DFT results

Formula	Symmetry	Method	Remark	Result	measured
PbTe2	Pnnm	r2SCAN and r2SCAN+rVV10	-	optical dielectric constant 15.7; n 3.96; birefringence magnitude 1.183; reflectivity below the band gap 0.356; electronic polarizability volume 22.8 Å³ per formula unit; highest LO frequency of the IR-active modes 106 1/cm	-
RbAuCl4	C2/c	r2SCAN and r2SCAN+rVV10	-	optical dielectric constant 3.38; ε_ionic 1.73; n 1.84; birefringence magnitude 0.138; reflectivity below the band gap 0.087; electronic polarizability volume 17.8 Å³ per formula unit	refractive index 1.902 (at 589 nm, greatest principal value)
La2GeWO8	I-4	r²SCAN	-	optical dielectric constant 4.14; ε_ionic 12.6; n 2.04; birefringence magnitude 0.034; reflectivity below the band gap 0.116; electronic polarizability volume 20.0 Å³ per formula unit	-
VP2O7	P21	r2SCAN+U and HSE06	-	optical dielectric constant 3.34; ε_ionic 7.61; n 1.83; birefringence magnitude 0.156; reflectivity below the band gap 0.086; electronic polarizability volume 13.2 Å³ per formula unit	-
Sr2Ni(SeO3)2Cl2	P21/c	HSE06	-	optical dielectric constant 3.29; n 1.81; birefringence magnitude 0.090; reflectivity below the band gap 0.084; electronic polarizability volume 21.8 Å³ per formula unit	-
cubic Li2S	-	r²SCAN	-	optical dielectric constant 3.63; ε_ionic 3.58; n 1.91; birefringence magnitude 0.000; reflectivity below the band gap 0.097; electronic polarizability volume 5.14 Å³ per formula unit	-
CaFeF5	P21/c	r2SCAN+U and HSE06	-	optical dielectric constant 2.19; ε_ionic 5.19; n 1.48; birefringence magnitude 0.012; reflectivity below the band gap 0.038; electronic polarizability volume 6.76 Å³ per formula unit	-
SrInAlS4	Cmcm	r2SCAN and r2SCAN+rVV10	-	optical dielectric constant 4.46; ε_ionic 4.82; n 2.11; birefringence magnitude 0.148; reflectivity below the band gap 0.128; electronic polarizability volume 23.1 Å³ per formula unit	-
Sr2MgBiSb	Cmc21	HSE06	-	optical dielectric constant 9.24; n 3.04; birefringence magnitude 0.073; reflectivity below the band gap 0.255; electronic polarizability volume 30.0 Å³ per formula unit	-
C4H4MnN8O2	P21/c	HSE06	-	optical dielectric constant 3.63; n 1.91; birefringence magnitude 0.555; reflectivity below the band gap 0.097; electronic polarizability volume 22.1 Å³ per formula unit	-
MnTiTaO6	P42nm	r2SCAN+U and HSE06	has imaginary modes	optical dielectric constant 5.48; n 2.34; birefringence magnitude 0.287; reflectivity below the band gap 0.161; electronic polarizability volume 14.1 Å³ per formula unit; highest LO frequency of the IR-active modes 791 1/cm	-
CrTa2O6	P21/c	r2SCAN+U and HSE06	-	optical dielectric constant 5.63; ε_ionic 25.6; n 2.37; birefringence magnitude 0.043; reflectivity below the band gap 0.166; electronic polarizability volume 15.1 Å³ per formula unit	-